DFT results

1. hydroxylated (-111) surface of monoclinic HfO2 with terminal and bridging OH coverages of 2.3 and 2.3 nm⁻², respectively, reaction O-H* + Ru(EtCp)2 → O-Ru(EtCp)* + EtCpH (Ru(EtCp)2 = bis(ethylcyclopentadienyl)ruthenium) at a full inhibitor layer of aniline (bound by aniline + OH* → C6H6N* + H2O; 4.6 per nm²), less one molecule per cell,, simulation cell cross-section 1.31 nm²: HSE06-D3(BJ)//r²SCAN+rVV10 (remark: not checked against measurements; from a constrained structure, not a true saddle) transition-state energy (relative to the separated reactants) 5.73 eV, activation barrier (from the adsorbed state) 6.57 eV, shift of the transition-state energy by the inhibitor (inhibited less uninhibited surface, each at its best site) 4.76 eV
2. clean TiN(100), reaction [C2H3O2]* + Ru(EtCp)(NC4H4) → EtCp* + [C2H3O2]Ru(NC4H4)* (Ru(EtCp)(NC4H4) = (ethylcyclopentadienyl)(pyrrolyl)ruthenium) at a full inhibitor layer of acetic acid (bound by AcOH → C2H3O2* + ½ H2; 5.6 per nm²), simulation cell cross-section 1.78 nm²: optB88-vdW//r²SCAN+rVV10 (remark: not checked against measurements; from a constrained structure, not a true saddle; its electronic state is in doubt) activation barrier (from the adsorbed state) 5.22 eV